Calculated properties

orthorhombic DyAlO₃
functional: hybrid DFT (HSE06)
remark: 4f levels left out
calculated smallest direct band-gap energy Eg,dir: 7.45 eV

Bi₂Te₃ (space group #62)
functional: HSE06+D3
calculated smallest direct band-gap energy Eg,dir: 0.82 eV
ρ: 8.31 g/cc
energy relative to competing phases: 46 meV per atom
experimental value: Bi2Te3 (R-3m): smallest direct gap 0.18 eV, density 7.7 g/cm³ (300 K)